DFT results

Compound  Space group  Case  Theory  Remark  Total magnetic moment per atom [μB/atom]
tetragonal Sc₂Ni₉Ga  P4/mmm, No. 123  under biaxial strain of -1.2% in the (001) plane  hybrid DFT (HSE06)  doubtful: the cells may be in different spin or electronic states, so their differences needn't come from the stated change  0.25